{"compound": "SnB₂TiS₆", "space_group": "R-3", "system": "+1% biaxial strain in the (0001) plane, other dimensions held", "method": "r2SCAN", "computed lowest direct bandgap [eV]": 0.613}
{"compound": "In₂Al₂P₃As", "space_group": "R3m", "method": "AK13", "computed lowest direct bandgap [eV]": 1.923}